DFT results

180° domain wall on the (110) plane of Pca2_1 Hf0.5Zr0.5O2, with the tetragonal pattern kept and the polar layers in register, cations ordered in planes that alternate along c by PBEsol (remark: not checked against measurements) -> γ_DW 318.8 mJ/m², areal energy barrier for the whole domain wall to move by one step, oxygen not leaving its cation tetrahedron 69.8 mJ/m², polarization change across the domain wall, O staying in its cation tetrahedron 108.8 μC/cm2
180° ferroelectric domain wall lying in the (10-10) plane of wurtzite GaN, the zigzag inversion boundary IDB*, at +1% biaxial strain across the polar axis by PBEsol (remark: not checked against measurements) -> γ_DW 300.5 mJ/m², domain-wall migration barrier per unit area 491.0 mJ/m², ΔP (across the wall) 260.1 μC/cm2